First-principles data

Crystal, Space group, Method, r2SCAN electronic dielectric constant
Cu2MgSnS4, I-42m, r²SCAN, 7.20